## reduced-density amorphous InGaZnO4 (ρ = 5.53 g cm⁻³), O atom (of a hydroxyl; neighbours Zn at 1.97 Å (which has 4 O), Ga at 2.21 Å (5 O), In at 2.25 Å (6 O); H at 0.968 Å; 0.97 Å from the defect) at interstitial H (charge +1; as a hydroxyl; nearest metals Zn at 2.5 Å, Ga at 2.7 Å, In at 2.8 Å, Zn at 2.9 Å and Zn at 3.0 Å)
DFT (r2SCAN) results
remark: such values missed their lab check; a learned potential made the glass
¹⁷O C_Q: -6.70 MHz
EFG asymmetry parameter η: 0.29